Simulation summary

We ran r2SCAN meta-GGA on the (110) surface of CuCo4GaS8 [F-43m] (ending in half a plane of S over 2 Co, from the bulk band edges) and found that its electron affinity is 5.0 eV.
We ran HSE06 hybrid DFT on the Ti2Mn2CoIrSi2(101) surface [P-4m2, tetragonal] (outermost layer 2 Mn, subsurface 2 Si, from the bulk band edges) and found that its ionization energy is 3.5 eV.
We ran r2SCAN+rVV10 with HSE06 band edges on a F-for-Te substitution in copper magnesium tin telluride (Cu2MgSnTe4) [I-4, tetragonal] (remark: further charges may be stable) and found that its ZPL position for electron capture by a center of charge +1 is 0.36 eV, its relaxation energy for electron capture in charge state +1 is 0.40 eV, its avg. phonon energy (e⁻ capture at q = +1) is 17 meV, its HR factor S, lower limit (e⁻ capture, charge state +1) is 23.8 and its classical barrier for nonradiative electron capture in the +1 charge state is 0.00 eV.
We ran r2SCAN meta-GGA on a Ca-for-Hf substitution paired with an O monovacancy in monoclinic hafnium oxide (remark: the host may rearrange around Ca_Hf–v_O(+2); a lower state of Ca_Hf–v_O(+2) may be missing) and found that its metastable (2+/+) charge transition level above the VBM is 0.05 eV.
We ran r2SCAN+rVV10 on CdNpO2(TeO3)2 [C2/m, monoclinic] and found that its computed electronic band gap is 1.5 eV.
We ran r2SCAN meta-GGA on the (110) surface plane of Pd8Al21 intermetallic [I41/a, tetragonal] (outermost layer Al (out of 3 Al), subsurface Al, PdAl and 3 Al and, on the other side, outermost layer Al, subsurface Pd, Al, 2 Al (out of 3 Al) and Pd) and found that its average surface energy is 1.39 J/m² and its average of the principal surface stresses (mean of both faces, tension positive) is 1.3 N/m.
When the (001) surface of HoOs2Si2 [I4/mmm] (ending in half a plane of Ho over Si) is calculated with r2SCAN meta-GGA, the surface formation energy is 1.7 J/m².
When the (110) surface of Ag2Ga2Se3S [C2] (ending in Ag over Se, from the bulk band edges) is calculated with HSE06 hybrid DFT, the electron affinity is 4.3 eV.
We ran r2SCAN with HSE06 band edges on a N-for-S substitution in ordered Hg0.5Zn0.5S [Cm, monoclinic] (2a position (0.93, 0, 0.32), optimal growth conditions for forming this defect) and found that its E_form (EF at midgap) is 3.59 eV.
When F on S's site in SrS3 [Aea2] (site 8b at 0.14 0.17 0.64) is calculated with r2SCAN+rVV10 with HSE06 band edges (remark: further charges may be stable), the acceptor ionization energy (0/-) is 0.21 eV and the (0/-) charge transition level below the CBM is 1.81 eV.
When the (10-11) surface plane of zirconium sulfide (Zr5S8) [R-3m, rhombohedral] (outermost layer half a plane of S, subsurface 3 Zr) is calculated with r2SCAN meta-GGA, the WF is 4.5 eV.
We ran r2SCAN meta-GGA on the bcc chromium(100) surface (outermost layer Cr, subsurface Cr) and found that its outward relaxation of surface Cr atoms relative to the slab center is 0.02 angstrom.
We ran HSE06 hybrid DFT on substitutional C paired with substitutional S in diamond-cubic germanium and found that its association energy (positive means attraction) for Fermi level at the valence band maximum is 0.28 eV, its association energy (positive means attraction) for Fermi level in the middle of the gap is 0.68 eV, its association energy (positive means attraction) for Fermi level at the conduction band minimum is 0.76 eV and its association energy (positive means attraction) for neutral defects is 0.76 eV.
We ran r2SCAN+rVV10 on La2NI2Cl [C2/m] and found that its volume is 30 Å3/atom.
We ran r2SCAN meta-GGA on the (100) surface plane of niobium cobalt phosphide (Nb4CoP) [P4/mcc, tetragonal] (outermost layer half a plane of P, subsurface Nb) and found that its surface formation energy is 2.3 J/m².
We ran DD-RSH-CAM on an As-for-Se substitution in tetraindium triselenide (In4Se3) [Pnnm, orthorhombic] (on the 4g position, fractional coordinates 0.35, 0.1, 0) and found that its acceptor ionization energy (0/-) is 0.00 eV and its (0/-) charge transition level below the CBM is 0.59 eV.